Computed values

tetragonal Mn3CuAs2 [P4mm, no. 99], under uniaxial strain of +1.2% in the [110] direction
functional: DFT (PBEsol)
average lateral strain: -0.310 %

tetragonal AlZr2NbO8 [I-4, no. 82], under uniaxial strain of -1% in the [001] direction
functional: r2SCAN meta-GGA
average lateral strain: 0.194 %